DFT results

Task: estimate the transition-state theory on r2SCAN+rVV10 result for the reaction O-H* + RuO4 → O-RuO3(OH)* on hydroxylated wurtzite ZnO(0001) (5.6 bridging OH/nm²) (1.08 nm² supercell, gas pressure 10 Pa) (remark: this method missed its lab check on sticking probabilities; a higher saddle may lie on the way; other bonds change too; the path was followed in a higher electronic state; the polar slab has an unscreened field).
Answer: log10 of the reverse rate constant in s⁻¹ (250 °C) 11.0